Ga$_{5}$InP$_{2}$As$_{4}$ [Pmm2], neutral P on the As site ($\mathrm{P_{As}}$) (site 3 of 4), 24-atom supercell, elemental reference states
functional: r²SCAN+D3(BJ)
remark: doubtful: it includes the strain energy of another functional's geometry
ΔE$_{f}$: -0.07 eV

Ti$_{2}$Ge [P4/nmm], neutral vacancy on the Ti sublattice ($\mathrm{V_{Ti}}$) (8-fold site), 24-atom simulation cell, Ti-rich chemical potentials
functional: LDA
remark: doubtful: it includes the strain energy of another functional's geometry
ΔE$_{f}$: 2.13 eV